Simulation summary

Within DD-PBE0 on HSE06 geometries, a vacancy–scandium defect pair (V_O–Sc_Hf) in polar orthorhombic hafnium oxide (Pca2_1) (charge +2, spin 1/2, on the O site with 3 Hf at a mean 2.10 Å, about C1 symmetry, nucleus: O with 2 Hf at 2.06 to 2.18 Å and 1 Sc at 2.09 Å, 2.73 Å from the atom with the most spin) (remark: the electron may be partly the host's own) is found to have an isotropic ¹⁷O HFCC of -3.70 MHz, an anisotropic part b of the ¹⁷O hyperfine interaction (A∥ = a_iso + 2b) of -4.36 MHz and a net spin within the atom's Voronoi cell of 0.023 electrons.
Interstitial Rh in alpha-Al2O3 (R-3c) (charge +1, spin 1, about S6 symmetry, nucleus: O with 4 Al at 1.88 to 2.09 Å and 1 Rh at 2.15 Å, 2.15 Å from the atom with the most spin, mean of 6 alike) was studied in HSE06 hybrid DFT, where its isotropic ¹⁷O HFCC equals -33.5 MHz, its anisotropic part b of the ¹⁷O hyperfine interaction (A∥ = a_iso + 2b) equals -7.69 MHz, its ¹⁷O nuclear quadrupole coupling e²Qq/h equals 1.77 MHz, its electric field gradient asymmetry parameter equals 0.35, its net spin within the atom's Voronoi cell equals 0.082 electrons and its site-projected net spin of s character (PAW sphere) equals 0.008 electrons.